Calculated properties

When Ga₄Al₂N₃P₃ [R3, rhombohedral] is calculated with HSE06, the calculated electronic gap between occupied and empty levels is 0.000 eV.
We ran r2SCAN+rVV10 on the neutral Ga vacancy (VGa) in ZnGa₂SnN₄ [Pmm2, orthorhombic] (32-atom cell) (remark: doubtful: the moment doesn't fit the electron count, so bands are partly filled on this k-mesh) and found that its calculated electronic gap between occupied and empty levels is 0.000 eV.
We ran PBEsol on Sb substituting for Te (SbTe) in a sheet of HfZrS₂Te₂ (12.5% Sb) and found that its calculated electronic gap between occupied and empty levels is 0.000 eV.
When the neutral Ga vacancy (VGa) (next to 3 N and 1 P) in Ga₆N₂P₃As [P3m1, trigonal] (48-atom cell) is calculated with r2SCAN+D4 (remark: doubtful: the moment doesn't fit the electron count, so bands are partly filled on this k-mesh), the calculated electronic gap between occupied and empty levels is 0.000 eV.
We ran B3PW91 on a neutral Co antisite on the Sb site (CoSb) in cobalt antimonate [P-31m, trigonal] (27-atom cell) (remark: not the ground state) and found that its calculated electronic gap between occupied and empty levels is 0.000 eV, its total spin moment ms of the cell is 11 Bohr magnetons and its maximum spin magnetic moment on a single atom is 2.862 Bohr magnetons.
When Y substituting for Sc (11-fold site) in Sc6WSb2 [P31m] (1 in 18) is calculated with HISS, the calculated electronic gap between occupied and empty levels is 0.080 eV.
We ran PBEsol on Si substituting for As in In4NP2As [Pm] (1 in 4) and found that its calculated electronic gap between occupied and empty levels is 0.000 eV.
We ran HSE06 on In substituting for Sn (InSn) in thallium tin trichloride [P-1, triclinic] (1 in 6) and found that its calculated electronic gap between occupied and empty levels is 1.165 eV, its total spin moment ms of the cell is 1 Bohr magnetons and its maximum spin magnetic moment on a single atom is 0.322 Bohr magnetons.
We ran HSE06+D3(BJ) on a neutral Ca vacancy (site 1 of 2) in Ca3Sb2S4Te2 [C2/m] (33-atom cell) and found that its calculated electronic gap between occupied and empty levels is 0.000 eV.
We ran PBEsol on Cr substituting for In (CrIn) in copper indium telluride [I-42d, tetragonal] (1 in 8) and found that its calculated electronic gap between occupied and empty levels is 0.000 eV.
When B substituting for Si (BSi) (next to 2 Ge and 2 Si) in Si₂GeSn [Pmm2, orthorhombic] (under +1.5% of biaxial strain in the (001) plane ({001} on the underlying tetragonal axes), 12.5% B) is calculated with PBEsol, the calculated electronic gap between occupied and empty levels is 0.000 eV.
When a neutral F interstitial in Co2As2O7 [P1] (33-atom cell) is calculated with HISS (remark: not the ground state), the calculated electronic gap between occupied and empty levels is 1.675 eV, the total spin moment ms of the cell is 19 Bohr magnetons and the maximum spin magnetic moment on a single atom is 3.271 Bohr magnetons.
We ran HSE06 on Ti substituting for P in BaMnP2S8 [P-3] (1 in 6) and found that its calculated electronic gap between occupied and empty levels is 0.000 eV, its total spin moment ms of the cell is 8 Bohr magnetons and its maximum spin magnetic moment on a single atom is 3.586 Bohr magnetons.
We ran MS0 on a neutral Li interstitial in SrBi2O6 [P63/mcm] (36-atom cell) and found that its calculated electronic gap between occupied and empty levels is 0.000 eV.
When a neutral P-on-Al antisite (next to 1 As and 3 P) in Ga3Al3P5As [P2] (24-atom cell) is calculated with HISS, the calculated electronic gap between occupied and empty levels is 0.000 eV and the maximum spin magnetic moment on a single atom is 0.028 Bohr magnetons.
We ran DD-RSH-CAM on Au substituting for Al (AuAl) (6-fold site) in θ-alumina [C2/m, monoclinic] (1 in 12) and found that its calculated electronic gap between occupied and empty levels is 5.248 eV.